When the reaction O-SbCl2* + Se(SiMe3)2 → O-SbCl(Se(SiMe3))* + SiMe3Cl (ligand swap with a co-reactant; following O-H* + SbCl3 → O-SbCl2* + HCl; the grafted Sb is bonded to one O of the surface) on α-cristobalite SiO2(101) with 4.9 single silanols per nm² (1.63 nm² cell) is calculated with HSE06-D3(BJ)//r²SCAN+rVV10 (remark: not checked against measurements), the energy of adsorption before reaction, with negative values for bound states is -1.21 eV, the ΔE_rxn from the separated reactants to the separated products is -0.75 eV, the reaction energy ΔE, separated reactants → adsorbed products (before desorption) is -1.02 eV and the desorption energy of the gas-phase product is 0.26 eV.